Calculated properties

gaseous C2F6, name: hexafluoroethane by ωB97M-V//ωB97X-D3(BJ) (remark: the ion is at best metastable) => F 2p character of the excess-electron orbital in the highly stretched anion 41 %, C 2p character of the excess-electron orbital in the highly stretched anion 39 %, C 2s character of the excess-electron orbital in the highly stretched anion 12 %, share of the extra electron's orbital in the much stretched anion that lies outside the free atoms' occupied shells 7 %, root-mean-square radius of the extra electron's orbital in the much stretched anion 1.5 Å
am-InGaZnO4, O atom (neighbours Ga at 1.90 Å (which has 5 O), In at 2.09 Å (6 O), In at 2.10 Å (5 O); 2.55 Å from the defect) at an O vacancy (charge +2; the missing O was bonded to 2 In and 1 Zn; nearest metals Zn at 2.1 Å, In at 2.2 Å, In at 2.4 Å, Ga at 3.1 Å and Ga at 3.4 Å), spectral broadening 1 eV, measured ZnO peak used as the energy calibration standard by LAK with a full core hole on r²SCAN geometries (remark: not checked against measurements; a learned potential made the glass) => O K-edge absorption cross section at the 1st of 3 peaks 0.76 Mb, maximum cross-section σ_max of O K-edge absorption peak 2 of 3 0.99 Mb, maximum cross-section of the 3rd of 3 peaks in the O K-edge absorption spectrum 0.64 Mb
monoclinic hafnium oxide in P21/c, Ti(Hf)–N(i) center, C1-symmetric defect at the 3-fold O site, q = -1 by PBEsol at r²SCAN's lattice (remark: the structure may be metastable in r2SCAN) => nitrogen–oxygen bond distance in the defect center 1.445 Å
adsorbate-free Ru(0001), band of the antisymmetric Mo-F stretch of F bonded to Mo and Ru (one mode per cell) at the reacting site after the step MoF6 → MoF5* + F*, A_cell = 1.0 nm² by r²SCAN+rVV10 (remark: not checked against measurements; the product may have lower forms) => infrared band strength per cell for out-of-plane polarisation 0.1 km/mol